DFT results

compound; symmetry; functional; rigidity modulus [GPa]; elastic modulus (E) [GPa]
LiFePO4; Pnma; r2SCAN+rVV10; 52; 134